Al2B (P-3m1) was studied in DFT (r2SCAN), where its cell volume per atom equals 12.5 Å3/atom.

Sc2ZrRu (Fm-3m) was studied in DFT (r2SCAN), where its cell volume per atom equals 19.4 Å3/atom.

V3Mn4Ga (Im-3m) was studied in DFT-PBEsol, where its cell volume per atom equals 11.6 Å3/atom.

La3RuPb (Pnma) was studied in DFT (r2SCAN), where its cell volume per atom equals 30.9 Å3/atom.

HfTa2W4 (R-3m) was studied in DFT (r2SCAN), where its cell volume per atom equals 17.8 Å3/atom.

Ga2Ge3N4 (P-1) was studied in DFT (r2SCAN), where its cell volume per atom equals 13.8 Å3/atom.

PtSi2As4 (C2/m) was studied in r²SCAN+rVV10, where its cell volume per atom equals 21.5 Å3/atom.

SiO (Pmna) was studied in r²SCAN+rVV10, where its cell volume per atom equals 15.9 Å3/atom.